First-principles data

Task: estimate the optB88-vdW result for a zirconium-for-hafnium substitution in Ba2LaHfO6 [C2/m] (1 in 4) (remark: doubtful: it includes the strain energy of another functional's geometry).
Answer: substitution energy 0.33 eV